First-principles data

GaF3(01-12) at its fivefold site, ligand transfer F* + SiHCl(CH3)2 → H* + SiFCl(CH3)2, which hands H to a top Ga atom (originally bonded to 5 F), 2.01 nm² cell
functional: r2SCAN+rVV10
length of the H–Ga bond formed in the reaction, in the product geometry: 1.57 Å